Computed values

* CsRbCa2Bi2 in #99, neutral vacant Cs site (VCs), 24-atom supercell: PBEsol calculated max. energy gap near EF 1.001 eV, calculated occupied-unoccupied gap 0.000 eV